DFT results

formula  symmetry  functional  result
orthorhombic PrCrB4 (praseodymium chromium boride)  Pbam, #55  r2SCAN  μ_net without 4f moments 0.00 μB per formula unit
hexagonal Tm-Co-Bi compound Tm6CoBi2  P-62m, #189  r2SCAN+rVV10  μ_net without 4f moments 3.14 μB per formula unit; non-4f contribution to the magnetisation 0.16 T; percent spin polarization at the Fermi level excluding 4f moments 43
tetragonal TbScGe (terbium scandium germanide)  I4/mmm, #139  r2SCAN  μ_net without 4f moments 0.90 μB per formula unit; non-4f contribution to the magnetisation 0.15 T; percent spin polarization at the Fermi level excluding 4f moments 48
orthorhombic Sm-Tl compound Sm2Tl  Pmmn, #59  r2SCAN  μ_net without 4f moments 0.95 μB per formula unit; non-4f contribution to the magnetisation 0.12 T; percent spin polarization at the Fermi level excluding 4f moments 38
monoclinic Sm3Ti3O8Se2  P2_1/m, #11  r2SCAN+U  μ_net without 4f moments 0.00 μB per formula unit
monoclinic Er3FeSi3 (erbium iron silicide)  C2/m, #12  r2SCAN  μ_net without 4f moments 0.00 μB per formula unit
monoclinic TbFeGe2 (terbium iron germanide)  P2_1/m, #11  r2SCAN  μ_net without 4f moments 0.00 μB per formula unit
Sm2MnTiO6  P21/c  r2SCAN+U  μ_net without 4f moments 0.00 μB per formula unit
Ba2TmCu3O6  P4/mmm  r2SCAN  μ_net without 4f moments 0.00 μB per formula unit
NdFeSi  P4/nmm  r2SCAN  μ_net without 4f moments 0.00 μB per formula unit
orthorhombic Ho2CuB8O16  Pbam, #55  r2SCAN+U  μ_net without 4f moments 1 μB per formula unit; non-4f contribution to the magnetisation 0.044 T
triclinic Ba2SmMoO6 (barium samarium molybdenum oxide)  P-1, #2  r2SCAN+U  μ_net without 4f moments 0.00 μB per formula unit